DFT results

ZrO<sub>2</sub>(-111) (monoclinic, clean surface), recoil ejection of O from the surface, O recoil perpendicular to and away from the surface, outermost site, 2 O–Zr surface bonds, cell area 1.33 nm², 0 K; r2SCAN+rVV10 on r2SCAN geometries (remark: not checked against measurements); unrelaxed binding energy of O (cost of removal as a neutral atom, all atoms fixed): 9.51 eV
amorphous Ga<sub>2</sub>O<sub>3</sub>, O atom (neighbours Ga at 1.83 Å (which has 4 O), Ga at 1.92 Å (5 O), Ga at 1.93 Å (4 O)), undefected host, quenched structure no. 2; r²SCAN (remark: not checked against measurements; a learned potential made the glass); initial-state O 1s core-level shift (CLS) from the mean O binding energy in the defect-free film: 0.19 eV
gaseous CF3CH2OCF2CHF2⁺, doublet, cation of: 1,1,2,2-tetrafluoroethyl 2,2,2-trifluoroethyl ether; ωB97X-D3(BJ); q<sub>Hirshfeld</sub>(CH group): 0.34 e; least positive Hirshfeld spin population of any fluorine atom: 0.00; maximum Hirshfeld spin population on a single F atom: 0.10; lowest Hirshfeld spin population on one C atom that bears no H: 0.00; highest Hirshfeld spin population on one C atom that bears no H: 0.18; Hirshfeld N<sub>α</sub> − N<sub>β</sub> for the CH<sub>2</sub> group: 0.01
substitutional indium (In_Al) near the interface in an amorphous Al<sub>2</sub>O<sub>3</sub>-on-InGaZnO<sub>4</sub> stack, both layers amorphous, 0.2 Å from interface 1 in a-InGaZnO<sub>4</sub>, coordinated by 5 O; HISS (remark: one site in one model; a metastable level in HSE06; the same calculation in HSE06 missed its lab check); ε(+2/+1) − E<sub>VBM</sub>, a-InGaZnO<sub>4</sub>: 2.38 eV; ε(+1/0) − E<sub>VBM</sub>, a-InGaZnO<sub>4</sub>: 1.32 eV
SiH<sub>3</sub>Cl adsorbed on Si-terminated PtSi(011) (axes b < a < c); r2SCAN+rVV10//rev-vdW-DF2 (remark: the same calculation in rev-vdW-DF2 missed its lab check on binding energies); ΔG<sub>ads</sub> (harmonic approximation, 200 °C, 10 Pa): 0.73 eV; ΔG<sub>ads</sub> (harmonic approximation, 300 °C, 10 Pa): 0.94 eV; ΔG<sub>ads</sub> (harmonic approximation, 400 °C, 10 Pa): 1.14 eV
amorphous SiO<sub>2</sub> with 4.1 OH per 100 Å² of surface, reaction C5H9O2* + H2O → tBuCOOH + OH* at a full inhibitor layer of pivalic acid (bound by tBuCOOH + OH* → C5H9O2* + H2O; 2.8 per nm²), in-plane cell area 1.45 nm², pressure of the gas 10 Pa; transition-state theory on rev-vdW-DF2//r2SCAN+rVV10 (remark: r2SCAN+rVV10 missed its lab check on layers' densities and losses; one patch of a glass that a learned potential made; the slab has a lower form); E<sub>a</sub>,des of the gaseous product at 250 °C (Arrhenius): 0.52 eV; log10 of the first-order rate constant for desorption of the gaseous product in s⁻¹ at 250 °C: 11.7
diamond cubic Si (Fd-3m), N on Si's site, charge 0, spin 1/2, about C3v symmetry; PBEsol on HSE06 geometries; net unpaired spin on all nitrogen atoms combined: 0.06 electrons; net unpaired spin on all silicon atoms combined: 0.94 electrons
HI adsorbed on Si-terminated tetragonal MoSi2(112) precovered with 7.3 Si per nm², 1.24 nm² cell; rev-vdW-DF2 (remark: an adsorbed state may be short-lived; the search may have missed a lower arrangement of the layer); net adsorbate charge (Bader partitioning of the electron density): -0.18 e; ΔWF on adsorption: 0.16 eV; harmonic ν<sub>max</sub> of the adsorbate: 1016 cm⁻¹
TaN (P-6m2), free-standing 1.3 nm thick (0001) film, 9 atomic layers, both faces Ta-terminated; RPBE on rescaled r2SCAN geometries (remark: this method missed its lab check on elements' work functions); Φ: 4.95 eV
bare Si(001)-2×1 surface, reaction Ge2H6(g) → Ge2H5* + H* (dissociative adsorption; Ge2H5 goes to the Ge atom and H to the Si atom) at the two atoms of one dimer (bare Si and bare Ge), 2.36 nm² surface cell; r2SCAN+rVV10; r(Ge-Ge), bond formed, in the product geometry: 2.42 Å; d_H-Si (new bond, final state): 1.49 Å
Sr-site-substituted SrTiO<sub>3</sub> in the perovskite structure (1 Ba per 4 f.u.), (001) film, +2% epitaxial strain, Pm phase, pseudocubic setting a ≤ b; DFT-LDA (remark: not checked against measurements; functionals give different space groups; for one orientation of the dopants; omits the quantum motion that keeps real SrTiO3 non-polar; includes local shifts around the defects); average Ti polar off-centering along a: 0.114 Å; average b-axis polar displacement of titanium atoms: 0.113 Å; average polar displacement of Ti along c: 0.000 Å
the gas-phase dissociative electron attachment e⁻ + Sn(NEtMe)3 → Sn(NEtMe)2⁻ + NEtMe; ωB97M-V//ωB97X-D3(BJ) (remark: not checked against measurements); thermochemical onset at 0 K: 0.29 eV
the gas-phase dissociation TaF5(NHMe2)⁺ (in loosely held pieces) → TaF5 + HNMe2⁺; ωB97M-V//ωB97X-D3(BJ) (remark: not checked against measurements); dissociation energy at 0 K: 0.46 eV
SiH2(NEt2)2 adsorbed on β-Si3N4(0001) with 6.0 OH and 6.0 NH per nm², non-dissociative adsorption, θ = 0.67 nm⁻²; HSE06-D3//r2SCAN+rVV10 (remark: not checked against measurements; the surface is metastable, as it has a lower form); E<sub>ads</sub> (negative for stable adsorption): -0.92 eV
gaseous BiPh3, name: triphenylbismuth; binary-encounter-Bethe (BEB) theory on Hartree-Fock orbitals with an ωB97M-V threshold (remark: not checked against measurements); total electron ionization cross section at 10 eV: 1.32 Å²; total electron ionization cross section at 12 eV: 4.18 Å²; total electron ionization cross section at 15 eV: 8.83 Å²; total electron ionization cross section at 20 eV: 17.5 Å²; total electron ionization cross section at 30 eV: 30.2 Å²; total electron ionization cross section at 50 eV: 40.5 Å²
cubic Rh (Fm-3m, #225), freestanding (111) thin film (t = 0.66 nm), 3 atomic planes, ordered array of 8 O adatoms per nm² on the upper surface, at 300 K, current flow in the [10-1] direction; r²SCAN (remark: not checked against measurements; magnetic here, unlike the bulk, perhaps spuriously; functionals differ widely on its moments); ballistic conductance per unit width for a Fermi level shift of -0.2 eV: 12.9 G₀/nm; ballistic conductance per unit width for a Fermi level shift of -0.1 eV: 12.6 G₀/nm; ballistic conductance per unit width for a Fermi level shift of +0.1 eV: 11.2 G₀/nm; ballistic conductance per unit width for a Fermi level shift of +0.2 eV: 10.9 G₀/nm
pristine (0001) facet of α-phase Al<sub>2</sub>O<sub>3</sub>, surface Al atom (bonded to 3 O, and to O of the adsorbate; 0.3 Å above the adsorbate-free surface's top heavy atom) beside intact adsorbed MeOH, surface coverage 0.73 nm⁻²; r2SCAN ΔSCF on r2SCAN+rVV10 geometries (remark: its calibration, in a metal, may not carry over); binding energy E<sub>b</sub> of the aluminum 2p3/2 level with respect to the vacuum level of the surface without adsorbates (calibrated to one measured line): 78.63 eV
adsorbate-free W(100), one impact of a neutral 15 eV He atom, normal impact, in-plane distance from the aim point 1.36 Å for outermost-layer W and 1.23 Å for W at depth 1.5 Å, sample at 0 K, depths referenced to the topmost host atom, negative outward; r2SCAN molecular dynamics (remark: one trajectory, not a mean); instantaneous separation r between the projectile and its nearest neighbour at 0.5 fs: 3.50 Å; instantaneous separation r between the projectile and its nearest neighbour at 2.9 fs: 2.91 Å; instantaneous separation r between the projectile and its nearest neighbour at 5.3 fs: 2.35 Å; instantaneous separation r between the projectile and its nearest neighbour at 7.8 fs: 1.86 Å; instantaneous separation r between the projectile and its nearest neighbour at 10.4 fs: 1.51 Å; instantaneous separation r between the projectile and its nearest neighbour at 13.3 fs: 1.53 Å
gas-phase dissociation SbH2(OMe)⁻ → SbH(OMe)⁻ + H; ωB97M-V//ωB97X-D3(BJ) (remark: not checked against measurements); dissociation energy at 0 K: 1.51 eV
gas-phase dissociation Zn(iPr)2 → Zn(iPr) + iPr; ωB97M-V//ωB97X-D3(BJ) (remark: not checked against measurements); BDE at 0 K: 2.52 eV
amorphous GaZnO_x (Ga/Zn = 1/5), O atom (bonded to 4 Zn; 3.30 Å from the defect) at an O vacancy (charge 0; the missing O was bonded to 4 Zn; nearest metals Zn at 1.5 Å, Zn at 1.6 Å, Zn at 2.3 Å, Zn at 2.4 Å and Zn at 3.6 Å); HSE06 on r2SCAN geometries (remark: such values missed their lab check; a learned potential made the glass); ¹⁷O NMR quadrupolar coupling parameter C_Q: -2.44 MHz
single H trapped at an O vacancy in amorphous In–Ga–O with an In:Ga cation ratio of 2:1, q = +1, H–In = 1.83 and 1.98 Å, nearest O at 2.64 Å from H; r²SCAN (remark: a learned potential made the glass; this method's wavenumbers just missed their lab check); largest harmonic wavenumber of the hydrogen vibrations: 1656 cm⁻¹; Bader charge of H: -0.47 e
elementary step CH<sub>2</sub>CHC* + * → CHCHC* + H* on Al<sub>3</sub>Ti(110) with Al termination; rev-vdW-DF2 (remark: this method missed its lab check); reaction barrier measured from the adsorbed reactant: 1.31 eV
gas-phase DEA reaction SiHClBrI + e⁻ → SiHClBr + I⁻; CCSD(T)//ωB97X-D3(BJ) (remark: not checked against measurements); thermochemical onset at 0 K: 0.13 eV